Compound & Space group & System & Theory & Remark & Result \\
\hline
single gas-phase pair of neutral Ne and La atoms & - & collision: head-on, energy: CM frame, electronic state: lowest found & scalar-relativistic PBE0 & not checked against measurements & distance of closest approach (at 1000 eV) 0.508 Å; distance of closest approach (at 3000 eV) 0.3401 Å \\
cyclo[CH(SiCl2)CHCHCHCH] adsorbed on Ni/Si-terminated NiSi(010) (axes b < a < c) & - & - & rev-vdW-DF2 & this method missed its lab check & formation energy (against HCl(g), SiH4(g), CH4(g) and H2(g)) 1.49 eV \\
an O vacancy near the interface of amorphous HfO2 on amorphous InGaZn4O7 & - & 5.4 Å into the amorphous HfO2 from interface 1, total charge +2, reaction: H in the O vacancy + H on a nearby anion → the vacancy + H2 & HISS + transition-state theory with a kT/h prefactor & one path at one site in one model; not checked against measurements & log10 of the zero-point-corrected forward rate per second (at 125 °C) -3.3; log10 of the zero-point-corrected forward rate per second (at 400 °C) 3.5; log10 of the zero-point-corrected reverse rate per second (at 125 °C) 8.5; log10 of the zero-point-corrected reverse rate per second (at 400 °C) 10.5 \\
monoclinic ZrO$_2$ & P2$_1$/c & Ti$_\text{Zr}$, most favourable atomic arrangement for each defect charge & HSE06 hybrid DFT & not checked against measurements & relaxation volume (charge -2, Fermi level at the valence band top) 2.0 Å³; relaxation volume (charge -2, Fermi level at the conduction band bottom) 3.1 Å³ \\
PO* on Si-terminated PtSi(011) (setting with b < a < c) & - & - & RPBE//rev-vdW-DF2 & the same calculation in rev-vdW-DF2 missed its lab check & formation energy (against H2O(g), PH3(g) and H2(g)) -0.66 eV \\
homoepitaxial Mo adatom at a close-packed step of Mo(110), Mg solute atoms sitting in every other site of the step edge & - & - & r²SCAN+rVV10 & this method missed its lab check on barriers; the adatom is metastable, as it's lower once it enters or rearranges the surface; the slab's magnetism may be an artefact; the added element's arrangement is assumed & hopping barrier on the upper terrace 0.614 eV; hopping barrier along the step's foot 0.961 eV; barrier for descending the step by a hop, from its upper edge 2.089 eV; Ehrlich-Schwoebel barrier by a hop (descent saddle less terrace saddle) 1.758 eV; barrier for descending the step by exchange, from its upper edge 0.549 eV; Ehrlich-Schwoebel barrier by exchange (descent saddle less terrace saddle) 0.218 eV \\
monoclinic HfO$_2$ & P2$_1$/c & Ni$_\text{Hf}$, most favourable atomic arrangement for each defect charge & r2SCAN meta-GGA & not checked against measurements & relaxation volume (charge -2, Fermi level at the valence band top) 2.8 Å³; relaxation volume (charge -2, Fermi level at the conduction band bottom) 1.0 Å³ \\
pristine RuAl(110) & - & N atom (in C4H12N2Si; bonded to 2 C and Si) of reacted SiH2(NMe2)2 (split into C4H12N2Si (on Al and Ru) and 2 × H (on Ru)), adsorption density 1.00 nm⁻² & PBEsol ΔSCF on r²SCAN+rVV10 geometries & its lab check passed, but had no case like this; other products may be lower & core-level N 1s binding energy (from the Fermi level, calibrated to one measured line) 398.35 eV \\
amorphous SiOₓ with x = 1.5 (modelled as Si44O66) & - & reaction Si-O + HF → Si-F + H-O of one molecule with one Si-O bond, at one 1.65 Å bond picked for a low product, with the attacked Si bonded to 2 O and 2 Si, and the leaving O to 2 Si at an angle of 153° to the bond & r²SCAN on r²SCAN+rVV10 geometries & the same calculation in r2SCAN+rVV10 missed its lab check on reaction energies; the glass is a bond-switching model & reaction energy (from the free gas and the empty glass, negative if favourable) -0.55 eV \\
SiO2 on Si(001) & - & Si dangling bond (backed by three Si, a centre of the Pb family) near the interface, 0.9 Å into the Si from interface 1, total charge +1, reaction: Si-H + H on an anion → bare Si + H2 & HISS & one path at one site in one model; the H2 is bound to the site; may include a change elsewhere in the stack; the same calculation in HSE06 missed its lab check & energy of the transition state relative to the neutral dangling bond alone, H2 in the gas and a hole at the valence edge of Si 0.57 eV; energy of the final state relative to the neutral dangling bond alone, H2 in the gas and a hole at the valence edge of Si 0.00 eV \\
HfCl$_4$ adsorbed on the hydroxylated (0001) surface of α-Al$_2$O$_3$, with 15.3 bridging OH groups per nm² & - & associative (non-dissociative) adsorption at 0.73 nm⁻² & rev-vdW-DF2//r²SCAN+rVV10 & not checked against measurements & adsorption energy (negative if bound) -2.36 eV \\
amorphous In-Ga-Zn-O (In:Ga:Zn = 2:1:1) & - & In atom (neighbours O at 2.06, 2.08, 2.15 and 2.15 Å; nearest metal Ga at 2.97 Å; 2.15 Å from the defect) at an O vacancy (charge +1; the missing O was bonded to 1 In, 2 Ga and 1 Zn; nearest metals Ga at 1.8 Å, Ga at 1.9 Å, In at 2.2 Å, Zn at 2.2 Å and In at 3.7 Å) & r2SCAN meta-GGA & not checked against measurements; a learned potential made the glass; this method's Ga and In couplings were 30 to 70% too small in two measured radicals; the isotropic part lacks core polarization; this form is never the stable one in HSE06 & isotropic ¹¹⁵In hyperfine coupling 711 MHz; principal ¹¹⁵In hyperfine value (smallest in size) 685 MHz; principal ¹¹⁵In hyperfine value (middle in size) 688 MHz; principal ¹¹⁵In hyperfine value (largest in size) 760 MHz \\
the gas-phase dissociation HfCl(OH)2 → Hf(OH)2 + Cl & - & - & PBE0-D3(BJ)//ωB97X-D3(BJ) & not checked against measurements & bond dissociation energy at 0 K 5.25 eV \\
CoSi2 & Fm-3m & free-standing 0.51 nm thick (111) film, 5 atomic layers, both faces Si-terminated and cut 1.53 Å above the next Si layer & r2SCAN meta-GGA & - & relaxed interlayer spacing (layers 1 and 2 from the top) 1.359 Å; relaxed interlayer spacing (layers 2 and 3 from the top) 0.922 Å; relaxed interlayer spacing (layers 3 and 4 from the top) 0.922 Å \\
otherwise H-covered Ge(001)-2×1 & - & reaction SiH2* → Si* + H2(g) (elimination from an adsorbed fragment; the group's H leaves with one of its own H atoms) bridging the two atoms of one dimer (Ge and Ge), 2.56 nm² cell & r²SCAN+rVV10 & not checked against measurements; a higher saddle may lie on the way; the saddle covers only part of the step & activation barrier 1.78 eV; reverse barrier (from the adsorbed products) 0.30 eV \\
gaseous PH2Br & - & - & PBE0-D3(BJ) & - & dipole moment 1.38 D; HOMO energy -7.57 eV; calculated HOMO-LUMO gap 6.04 eV; zero-point energy 47.4 kJ/mol; standard entropy at 298 K 268 J/(mol K); harmonic wavenumber of the strongest infrared band 2404 cm-1 \\
gas-phase insertion pathway from MoO$_2$I$_2$ + SiCl$_2$ to MoO$_2$(SiCl$_2$I)I & - & - & transition-state theory with Eckart tunneling on PW6B95-D3(BJ)//ωB97X-D3(BJ) & the same calculation in ωB97M-V missed its lab check on rates; a lower saddle may exist; overstated, as the saddle lies below the reactants; may be far slower at low pressure & log10 of the rate constant in cm³ molecule⁻¹ s⁻¹ (100 °C, high-pressure limit) -9.6; log10 of the rate constant in cm³ molecule⁻¹ s⁻¹ (200 °C, high-pressure limit) -9.6; log10 of the rate constant in cm³ molecule⁻¹ s⁻¹ (300 °C, high-pressure limit) -9.6; log10 of the rate constant in cm³ molecule⁻¹ s⁻¹ (400 °C, high-pressure limit) -10.0 \\
tetragonal (P42/nmc) ZrO$_2$ co-doped with 12.5 at.% Sc and 12.5 at.% Ta (cation basis) & - & fully relaxed Zr$_{24}$Sc$_4$Ta$_4$O$_{64}$ supercell, one special quasi-random structure & HSE06 hybrid DFT & not checked against measurements; the tetragonal cell is distorted, and is tetragonal only on average & mean optical permittivity 4.66 \\
doubly H-occupied O vacancy in amorphous indium gallium zinc oxide (In:Ga:Zn = 1:2:1) & - & site average & r2SCAN meta-GGA & a learned potential made the glass; not checked against measurements & reaction energy per H of filling the vacancy from H2 gas (negative if favourable) (charge 0 when empty and 0 when filled, Fermi level at the conduction band minimum) 0.10 eV; reaction energy per H of filling the vacancy from H2 gas (negative if favourable) (charge +2 when empty and 0 when filled, Fermi level at the conduction band minimum) 0.07 eV \\
Si(111) slab whose topmost Si atoms each carry one H & - & reaction Si-H* + AlMe3 → Si-AlMe2* + CH4 (ligand exchange on a hydrogen-ended surface), in-plane supercell area of 1.15 nm² & transition-state theory on HSE06-D3(BJ)//r²SCAN+rVV10 with a CCSD(T) cluster correction & not checked against measurements & log10 of the rate constant of crossing the barrier in s⁻¹ (from the adsorbed state, 300 °C) 0.3; log10 of the rate constant of crossing the barrier in s⁻¹ (from the adsorbed state, 400 °C) 2.0 \\
SiH(NMe2)3 adsorbed on amorphous SiO2 with 4.1 Si-CH3 per nm² & - & coverage 0.69 per nm², intact & r²SCAN+rVV10 & not checked against measurements; one small patch, and a learned potential made the glass & adsorption energy (negative if bound) -0.66 eV \\
pristine TiN(100) & - & reaction phenol → OPh* + H* (by O-H scission, with the H going to the surface's N), A = 1.16 nm² per cell & RPBE//r²SCAN+rVV10 & not checked against measurements & reaction energy (from the separated reactants to the adsorbed products) 0.31 eV \\
gaseous Ge(SiH3)2 & - & name: bis(silyl)germanium & binary-encounter-Bethe (BEB) theory on Hartree-Fock orbitals with an ωB97M-V threshold & not checked against measurements & electron-impact ionization rate coefficient (Maxwellian electrons, kT = 2 eV) 8e-16 m³/s; electron-impact ionization rate coefficient (Maxwellian electrons, kT = 3 eV) 5.1e-15 m³/s; electron-impact ionization rate coefficient (Maxwellian electrons, kT = 5 eV) 2.7e-14 m³/s; electron-impact ionization rate coefficient (Maxwellian electrons, kT = 10 eV) 1.2e-13 m³/s \\
gas-phase dissociative ionization e⁻ + AsCl2(OtBu) → AsCl2 + OtBu⁺ (rearranged) + 2 e⁻ & - & - & PBE0-D3(BJ)//ωB97X-D3(BJ) & not checked against measurements & thermochemical threshold energy at 0 K 8.89 eV \\
4H-SiC & P63mc & Co on Si's site, on the 2b site with 4 C neighbours at a mean 1.89 Å & r²SCAN with HSE06 band edges & this method missed its lab check on levels & zero phonon line (hole capture at charge -1) 1.72 eV; relaxation energy (hole capture at charge -1) 0.28 eV; mean phonon energy (hole capture at charge -1) 82 meV; lower bound on the Huang Rhys factor (hole capture at charge -1) 3.4; classical barrier to nonradiative capture (hole capture at charge -1) 1.88 eV; emission width at 300 K (hole capture at charge -1) 0.37 eV \\
zinc-blende SiGe & F-43m & interstitial Fe, an ordered alloy, charge +1, spin 3/2, about C3v symmetry, nucleus: Fe with 4 Si at 2.45 to 2.50 Å and 6 Ge at 2.77 to 2.85 Å, part of the defect and with the most spin & HSE06 hybrid DFT & transition-metal guests' couplings missed their lab check; the orbital term is left out, and may be large & principal ⁵⁷Fe hyperfine value (smallest in size) -9.89 MHz; principal ⁵⁷Fe hyperfine value (middle in size) -16.7 MHz; principal ⁵⁷Fe hyperfine value (largest in size) -16.7 MHz; core-polarization part of the isotropic ⁵⁷Fe hyperfine coupling -30.3 MHz \\
amorphous InGaZnO4 with 6.9 OH per nm² & - & HfCl4 adsorbed on a full inhibitor layer of (dimethylamino)trimethylsilane (bound by SiMe3(NMe2) + H* → SiC3H9* + C2H7N; 3.4 per nm²), less one molecule per cell,, 1.16 nm² cell & ωB97M-V//r²SCAN+rVV10 & not checked against measurements; it binds more strongly between the inhibitors; one patch of a glass that a learned potential made; the slab has a lower form & molecular adsorption energy (negative if bound) -0.56 eV \\
beta1-PdZn & - & cell and coordinates from the r²SCAN meta-GGA & r²SCAN + spin-orbit coupling & - & mean Fermi velocity 12.2 ×10⁵ m/s \\
Si dangling bond (Si₂Ge back-bonds) near the interface of HfO$_2$/SiO$_2$ with Si$_{0.75}$Ge$_{0.25}$(001) strained to the Si lattice & - & 0.4 Å into the Si0.75Ge0.25 from interface 1, the upper (001) face of Si0.75Ge0.25 against SiO2, total charge 0, reaction: Si• + H2 → Si-H + H & r²SCAN+rVV10 + transition-state theory with a kT/h prefactor & one path at one site in one model; the released atom ends up bonded, not free; a higher saddle may be missing; the same calculation in HSE06 missed its lab check & log10 of the zero-point-corrected forward rate per second (at 125 °C) -2.5; log10 of the zero-point-corrected forward rate per second (at 400 °C) 4.0 \\
CH$_3$OH(a) → CH$_3$(a) + OH(a) on fluorine-precovered iridium (111) at 13.6 F nm⁻² & - & in-plane cell area 1.03 nm² & harmonic transition-state theory on rev-vdW-DF2 & this method missed its lab check on clean surfaces' barriers; any barrier to entering the layer is left out; only an estimate, as no saddle converged & log10 of the reaction probability per collision from the gas (300 °C, if the layer doesn't block it) 0.0 \\
perovskite SrTiO$_3$:Zr (1 Zr_Ti per 8 f.u.) & - & stress-free, space group R3, pseudocubic axes a ≤ b ≤ c & DFT-LDA & not checked against measurements; omits the quantum motion that keeps real SrTiO3 non-polar; includes local shifts around the defects & mean polar displacement of Ti along a 0.056 Å; mean polar displacement of Ti along b 0.056 Å; mean polar displacement of Ti along c 0.056 Å \\
gaseous zirconium tetrachloride (ZrCl4) & - & Cl atom (bonded to Zr; one of 4 alike), isolated molecule & RPBE ΔSCF on r²SCAN+rVV10 geometries & its lab check passed, but lacked some of these elements & core-level Cl 2p3/2 binding energy (from the vacuum level, calibrated to one measured line) 205.90 eV; core-level Cl 2p3/2 binding-energy shift (relative to Cl bonded to H in gaseous HCl) -1.49 eV \\